| crystal | symmetry | experiment | method | remark | result |
|---|---|---|---|---|---|
| Fe2Co3Au3 | Pmmm | - | PBEsol | doubtful: it includes the strain energy of another functional's geometry | ΔE_f 0.2 eV per atom |
| tetragonal strontium titanate (SrTiO₃) | P4mm, #99 | SrTiO3 (cubic perovskite, Pm-3m): band gap 3.2 eV | GW (G0W0 from LDA) | - | calculated band gap E_g 3.4 eV |